Calculated properties

Crystal, Space group, Theory, Remark, Energy of mixing from NiSi2 and RuSi2 in the Fm-3m structure [meV/atom]
NiRu3Si8, Pm-3m, DFT (PBEsol), doubtful: it includes the strain energy of another functional's geometry, -38.62
NiRuSi4, P4/mmm, r2SCAN meta-GGA, doubtful: it includes the strain energy of another functional's geometry, -62.91
Ni3RuSi8, Pm-3m, RPBE, -, -50.85